According to LAK on r2SCAN geometries, an O atom (bonded to 1 In, 1 Ga and 2 Zn at 1.89 to 2.31 Å) in amorphous InGaZnO4 generated with a cooling rate of 270 K/ps (defect-free, quenched sample 7) (remark: such values missed their lab check; a learned potential made the glass) has a ¹⁷O QCC (C_Q) of -1.53 MHz.